Simulation summary

compound & space group & system & method & remark & result \\
\hline
TaNiGa & P6̄2m & - & SevenNet-l3i5 (machine-learned potential) & doubtful: it relaxed to a cell whose proportions differ from the given one's by over 8% & elastic stiffness constant C44 69.31 GPa; Poisson's ratio from the Hill-averaged bulk and shear moduli 0.408; polycrystalline P-wave velocity 4.452 km/s; shear sound speed (polycrystalline) 1.756 km/s; elastic-constant Debye temperature T_D 243.8 K \\
Ca₂Ir₄LiSi₃ & P4̄m2 & - & DFT-r2SCAN & - & volume per atom 17 A^3/atom \\
C10H18 & P21/c & at 2 GPa & DD-r2SCANH & - & theoretical band-gap energy 9.6 eV \\
Sc₃Ga₂Al₂N₇ & R3m & +1.2% axial strain in the [112̄0] direction & DFT-PBEsol & - & reciprocal of the direction-averaged inverse hole effective mass 0.562 m0; E(ε) − E(0) 1.649 meV atom⁻¹; stress along the uniaxial loading direction (positive for tension) 4.422 GPa \\
MgZrO₃ & P4mm & using the MgTiO₃ cell parameters & DFT-HSE06 & - & theoretical band-gap energy 3.4 eV \\
beta-Sn & I41/amd & +2.25% shear strain between [110] and [001] & DFT-r2SCAN & - & mean nearest-neighbour distance 3.035 angstrom; distance from tin to the closest atom in its first coordination shell 3.035 angstrom; longest Sn bond length in the first coordination shell 3.216 angstrom \\
ordered Sn₀.₄₃₇₅Ge₀.₄₃₇₅Si₀.₁₂₅ & P3m1 & -1% (101̄0) biaxial strain & DFT-PBEsol & - & E(ε) − E(0) 2.279 meV atom⁻¹; average in-plane stress (tensile positive) -1.240 GPa \\
HfW₃C₂N₂ & R3̄m & - & HISS & - & theoretical band-gap energy 0.0 eV \\
Cu3Ni2 & P-3m1 & - & DFT-PBEsol & - & electronic DOS in a window of about ±0.2 eV centered on the Fermi energy 1.164 states/eV per atom \\
TaNbCN & Cm & - & SevenNet-l3i5 (machine-learned potential) & - & volume per atom 11 A^3/atom \\
SmCoSi & P4/nmm & at 9 GPa & DFT-PBEsol & - & theoretical band-gap energy 0.0 eV \\
AmAs & R3̄m & - & DFT-r2SCAN & not the ground state & volume per atom 27 A^3/atom \\
Mg₂PbCl₆ & P3̄1m & +1.5% (0001) biaxial strain & DFT (LDA) & doubtful & reciprocal of the direction-averaged inverse hole effective mass 1.229 m0 \\
Li2SiWO6 & R-3 & R-3 order with 0% unlike pairs & DFT-r2SCAN & - & mass per unit volume 5.367 g/cm³; mean nearest-neighbour distance 1.811 angstrom; length of lattice vector a 4.912 angstrom \\
La₂RhCuB₂N₂ & P4̄m2 & - & BLYP & - & enthalpy of formation -0.9 eV per atom \\
C₆Al₂Cl₁₀N₂S₄ & P1̄ & - & PBEsol+D3(BJ) & doubtful & reciprocal of the direction-averaged inverse hole effective mass 2.716 m0 \\